r²SCAN gives Li2BaTa2O7 [I4/mmm] a bulk modulus of 119 GPa. PBE gives CaHfTa2N5 [Cmcm] (no spin) a bulk modulus of 205 GPa. r²SCAN gives Os2CrGe [Fm-3m] a bulk modulus of 289 GPa. r2SCAN+rVV10 gives Cs2NaTlF6 [Fm-3m] a bulk modulus of 44 GPa.